We ran MACE-MPA-0 (machine-learned potential) on the (110) surface of CaCl2 [Fm-3m] (7.0 Å film) and found that its surface formation energy is 0.24 J/m2. When ScAlN2 [R-3m] is calculated with PBE, the cell length a is 3.057 Å, the c is 14.82 Å, the mass density is 4.149 g/cm^3, the average distance from each atom to its closest neighbor is 2.128 Å and the mean interatomic distance between aluminum and its 6 nearest neighbouring atoms is 2.100 Å.